{"compound": "Lu3InP", "space_group": "Pm-3m", "method": "PET-OMAD-S (machine-learned potential)", "Hill shear modulus [GPa]": 37.14, "modulus of elasticity (Hill average) [GPa]": 94.77, "C11 [GPa]": 182.4, "C12 [GPa]": 14.48, "C44 [GPa]": 19.97, "Poisson's ratio (Hill)": 0.276}
{"compound": "half-Heusler LuNiSb", "method": "PET-OMAD-S (machine-learned potential)", "Hill shear modulus [GPa]": 54.34, "modulus of elasticity (Hill average) [GPa]": 139.4, "C11 [GPa]": 205.3, "C12 [GPa]": 57.96, "C44 [GPa]": 44.24, "Poisson's ratio (Hill)": 0.283}
{"compound": "Y2BiAs", "space_group": "P4/mmm", "method": "PET-OMAD-S (machine-learned potential)", "Hill shear modulus [GPa]": 39.14, "modulus of elasticity (Hill average) [GPa]": 97.58, "Γ-point frequency of the computational cell's topmost phonon branch [cm⁻¹]": 190.0, "energy relative to the composition-weighted average of YAs and YBi in their Fm-3m forms [meV atom⁻¹]": 89.75, "Poisson's ratio (Hill)": 0.246, "polycrystalline P-wave velocity [km/s]": 4.058}
{"compound": "MoVC2", "space_group": "R-3m", "method": "PET-OMAD-S (machine-learned potential)", "Hill shear modulus [GPa]": 151.3, "modulus of elasticity (Hill average) [GPa]": 389.9, "C11 [GPa]": 500.4, "C12 [GPa]": 194.9, "C13 [GPa]": 225.1, "C33 [GPa]": 472.2}